DFT results

When a surface Pd atom (bonded to 9 Pd, and to N of the adsorbate; 0.1 Å above the adsorbate-free surface's top heavy atom; one of 2 alike) beside intact adsorbed SiMe2(NMe2)2 on bare Pd(111) slab (at a coverage of 0.95/nm²) is calculated with r²SCAN on r²SCAN+rVV10 geometries, the Bader charge of Pd (ground state) is 0.09 e and the Bader charge of Pd (with the core hole, counting its charge) is 0.24 e.
We ran r2SCAN on Pd on Ni's site in Ni2Si (space group Pnma) (the lowest of the inequivalent sites) and found that its Bader charge of Pd is -0.55 e, its magnetic moment of Pd is 0 μB, its relaxation volume is 5.6 Å³, its shortest Pd-Si distance is 2.40 Å and its shortest Pd-Ni distance is 2.59 Å.
We ran r2SCAN on a single additional Pd atom in iridium silicide (IrSi) (space group #62) (Ir-site kick-out, with the displaced Ir kept in the cell) and found that its Bader charge of Pd is -0.30 e, its magnetic moment of Pd is 0 μB, its relaxation volume is 20.3 Å³, its shortest Pd-Si distance is 2.44 Å and its shortest Pd-Ir distance is 2.78 Å.
We ran r2SCAN on Pd migration by the interstitial mechanism in V2N (space group P-31m) and found that its Bader charge of Pd (at the transition state) is -0.71 e, its magnetic moment of Pd (at the transition state) is 0 μB, its relaxation volume (at the transition state) is 15.8 Å³, its shortest Pd-V distance (at the transition state) is 2.18 Å and its shortest Pd-N distance (at the transition state) is 2.53 Å.